{"formula": "TaTi2C2", "sg": "No. 12", "xc": "DFT-r2SCAN", "volume per atom [Å³/atom]": 12.3}
{"formula": "NpSe3", "sg": "P21/m", "xc": "r2SCAN+rVV10", "volume per atom [Å³/atom]": 27.1}
{"formula": "NiCs3Cl5", "sg": "No. 63", "xc": "r2SCAN+U", "volume per atom [Å³/atom]": 31.9}
{"formula": "NaHSe", "sg": "P21/m", "xc": "DFT-r2SCAN", "volume per atom [Å³/atom]": 19.3}